Q: What does r2SCAN + SOC give for hole-type charge carriers in cubic Sr2AgBi (Fm-3m) (remark: The undoped crystal's own electrons and holes change the coefficient by 10 μV/K or more up to 10¹⁹ per cm³ at 300 K, up to 10²⁰ at 600 K and up to 10²⁰ at 900 K, and the second set's often at heavier doping and lower temperature too. Those values, of which some even have their sign reversed, hang on the gap, and on giving electrons and holes the same relaxation time. r2SCAN usually makes a gap too narrow. HSE06 gives these bands a gap of 0.04 eV)?
A: The highest power factor normalised by the relaxation time at room temperature with a Seebeck coefficient of magnitude no less than 100 microvolts per K is 9.3 ×10¹⁰ W/(m K² s) and the highest power factor normalised by the relaxation time at 600 K with a Seebeck coefficient of magnitude no less than 100 microvolts per K is 46 ×10¹⁰ W/(m K² s).

Task: estimate the r2SCAN + SOC result for hole-type charge carriers in monoclinic As2Se2S (C2/m) (remark: The undoped crystal's own electrons and holes change the coefficient by 10 μV/K or more up to 10¹⁸ per cm³ at 600 K and up to 10¹⁹ at 900 K, and the second set's often at heavier doping and lower temperature too. Those values, of which some even have their sign reversed, hang on the gap, and on giving electrons and holes the same relaxation time. r2SCAN usually makes a gap too narrow. HSE06 gives these bands a gap of 1.08 eV).
Answer: peak thermoelectric power factor per relaxation time at room temperature 15 ×10¹⁰ W/(m K² s), peak thermoelectric power factor per relaxation time at 600 K 31 ×10¹⁰ W/(m K² s) and peak thermoelectric power factor per relaxation time at 900 K 38 ×10¹⁰ W/(m K² s)

Q: What does HSE06 + SOC give for hole-type charge carriers in monoclinic Ba2V2O7 (C2/m)?
A: The peak thermoelectric power factor per relaxation time at room temperature is 9.5 ×10¹⁰ W/(m K² s), the peak thermoelectric power factor per relaxation time at 600 K is 14 ×10¹⁰ W/(m K² s) and the peak thermoelectric power factor per relaxation time at 900 K is 15 ×10¹⁰ W/(m K² s).

Task: estimate the r2SCAN + SOC result for holes in TiNb(PO4)3 (R3c) (remark: The holes are so heavy that they may hop rather than move in bands, which the calculation assumes).
Answer: peak thermoelectric power factor per relaxation time at room temperature 8.9 ×10¹⁰ W/(m K² s), peak thermoelectric power factor per relaxation time at 600 K 11 ×10¹⁰ W/(m K² s) and peak thermoelectric power factor per relaxation time at 900 K 12 ×10¹⁰ W/(m K² s)

Q: What does r2SCAN + SOC give for hole-type charge carriers in orthorhombic Ba2VN3 (Cmce)?
A: The highest power factor normalised by the relaxation time at room temperature with a Seebeck coefficient of magnitude no less than 100 microvolts per K is 5.1 ×10¹⁰ W/(m K² s).

Task: estimate the HSE06 + SOC result for electron carriers in monoclinic Cd2Si2As3P (C2).
Answer: peak thermoelectric power factor per relaxation time at room temperature 15 ×10¹⁰ W/(m K² s), peak thermoelectric power factor per relaxation time at 600 K 49 ×10¹⁰ W/(m K² s) and peak thermoelectric power factor per relaxation time at 900 K 86 ×10¹⁰ W/(m K² s)

Q: What does r2SCAN + SOC give for hole-type charge carriers in monoclinic Hg2P3Cl (C2/c)?
A: The peak thermoelectric power factor per relaxation time at room temperature is 7.3 ×10¹⁰ W/(m K² s), the peak thermoelectric power factor per relaxation time at 600 K is 19 ×10¹⁰ W/(m K² s) and the peak thermoelectric power factor per relaxation time at 900 K is 32 ×10¹⁰ W/(m K² s).

Task: estimate the r2SCAN + SOC result for electrons in Li4Pt3Si (R32) (remark: The undoped crystal's own electrons and holes change the coefficient by 10 μV/K or more up to 10²¹ per cm³ at 300 K, up to 10²¹ at 600 K and up to 10²¹ at 900 K, and the second set's often at heavier doping and lower temperature too. Those values, of which some even have their sign reversed, hang on the overlap, and on giving electrons and holes the same relaxation time. HSE06 gives these bands no gap).
Answer: peak thermoelectric power factor per relaxation time at room temperature 0.0050 ×10¹⁰ W/(m K² s)

Task: estimate the HSE06 + SOC result for hole-type charge carriers in orthorhombic SrCuScTe2S (Cmcm).
Answer: peak thermoelectric power factor per relaxation time at room temperature 5.7 ×10¹⁰ W/(m K² s), peak thermoelectric power factor per relaxation time at 600 K 16 ×10¹⁰ W/(m K² s) and peak thermoelectric power factor per relaxation time at 900 K 27 ×10¹⁰ W/(m K² s)

Task: estimate the r2SCAN+U + SOC result for electron carriers in monoclinic Ba2Ni3O8 (C2/m) (remark: The undoped crystal's own electrons and holes change the coefficient by 10 μV/K or more up to 10¹⁸ per cm³ at 600 K and up to 10¹⁹ at 900 K, and the second set's often at heavier doping and lower temperature too. Those values hang on the gap, and on giving electrons and holes the same relaxation time. HSE06 gives these bands a gap of 2.23 eV).
Answer: peak thermoelectric power factor per relaxation time at room temperature 13 ×10¹⁰ W/(m K² s), peak thermoelectric power factor per relaxation time at 600 K 24 ×10¹⁰ W/(m K² s) and peak thermoelectric power factor per relaxation time at 900 K 27 ×10¹⁰ W/(m K² s)

Q: What does r2SCAN + SOC give for electron carriers in orthorhombic Ca2ZrO4 (Pbam)?
A: The highest power factor normalised by the relaxation time at room temperature with a Seebeck coefficient of magnitude no less than 100 microvolts per K is 5.4 ×10¹⁰ W/(m K² s).

Q: What does r2SCAN + SOC give for holes in Bi4Te3Se3 (Cm) (remark: The undoped crystal's own electrons and holes change the coefficient by 10 μV/K or more up to 10¹⁸ per cm³ at 300 K, up to 10¹⁹ at 600 K and up to 10²⁰ at 900 K, and the second set's often at heavier doping and lower temperature too. Those values, of which some even have their sign reversed, hang on the gap, and on giving electrons and holes the same relaxation time. r2SCAN usually makes a gap too narrow. HSE06 gives these bands a gap of 0.21 eV)?
A: The peak thermoelectric power factor per relaxation time at room temperature is 17 ×10¹⁰ W/(m K² s), the peak thermoelectric power factor per relaxation time at 600 K is 31 ×10¹⁰ W/(m K² s) and the peak thermoelectric power factor per relaxation time at 900 K is 40 ×10¹⁰ W/(m K² s).

Q: What does HSE06 + SOC give for electrons in Ba2AlH7 (C2/c)?
A: The peak thermoelectric power factor per relaxation time at room temperature is 10 ×10¹⁰ W/(m K² s), the peak thermoelectric power factor per relaxation time at 600 K is 18 ×10¹⁰ W/(m K² s) and the peak thermoelectric power factor per relaxation time at 900 K is 23 ×10¹⁰ W/(m K² s).

Task: estimate the HSE06 + SOC result for electron carriers in tetragonal AgZn2GaTe4 (I-42m).
Answer: peak thermoelectric power factor per relaxation time at room temperature 3.6 ×10¹⁰ W/(m K² s), peak thermoelectric power factor per relaxation time at 600 K 19 ×10¹⁰ W/(m K² s) and peak thermoelectric power factor per relaxation time at 900 K 37 ×10¹⁰ W/(m K² s)

Q: What does r2SCAN + SOC give for electron carriers in tetragonal HfSiO4 (I4_1/amd)?
A: The peak thermoelectric power factor per relaxation time at room temperature is 37 ×10¹⁰ W/(m K² s), the peak thermoelectric power factor per relaxation time at 600 K is 57 ×10¹⁰ W/(m K² s) and the peak thermoelectric power factor per relaxation time at 900 K is 62 ×10¹⁰ W/(m K² s).

Q: What does HSE06 + SOC give for hole-type charge carriers in triclinic Al2Si4O10(O2) (P-1) (remark: The holes are so heavy that they may hop rather than move in bands, which the calculation assumes)?
A: The peak thermoelectric power factor per relaxation time at room temperature is 0.25 ×10¹⁰ W/(m K² s), the peak thermoelectric power factor per relaxation time at 600 K is 0.12 ×10¹⁰ W/(m K² s) and the peak thermoelectric power factor per relaxation time at 900 K is 0.084 ×10¹⁰ W/(m K² s).